{"compound": "Ca2MgPtAl3Ge2", "space_group": "Amm2", "method": "r2SCAN", "reflectance at a wavelength of 450 nm [%]": 54, "reflectance at a wavelength of 550 nm [%]": 51, "reflectance at a wavelength of 633 nm [%]": 55, "reflectance at a wavelength of 650 nm [%]": 55}